Calculated properties

bixbyite In2O3 (space group Ia-3), vacancy of In, on the In site with 6 O neighbours at a mean 2.18 Å, net spin 1 μB at charge -2 and 0 μB at charge -3, in a metastable form at charge -2 | HISS (remark: one charge is never the lowest (negative U); the host also self-traps holes; such barriers missed their lab check, and real ones can be far lower) | Marcus capture barrier (hole capture at charge -3) 0.19 eV
zinc-blende GeSi (space group F$\bar{4}$3m, cubic), Ni at the Si position, an ordered alloy, net spin 2 μB at charge 0 and 1 μB at charge -1 | HSE06 (remark: the same atoms are lower as another defect; the spin is unsure; such barriers missed their lab check, and real ones can be far lower) | Marcus capture barrier (electron capture at charge 0) 0.64 eV | Marcus capture barrier (hole capture at charge -1) 0.10 eV
wurtzite GaN, Li at the Ga position, net spin 1 μB at charge -1 and 0 μB at charge -2 | r²SCAN (remark: from an extrapolated curve; such barriers missed their lab check, and real ones can be far lower) | Marcus capture barrier (electron capture at charge -1) 0.89 eV | Marcus capture barrier (hole capture at charge -2) 0.05 eV
diamond cubic Si, substitutional Sc atom, net spin 1 μB at charge 0 and 0 μB at charge -1 | r²SCAN (remark: other motions may carry the capture; the carrier changes its orbital on the way; from an extrapolated curve; such barriers missed their lab check, and real ones can be far lower) | Marcus capture barrier (electron capture at charge 0) 0.22 eV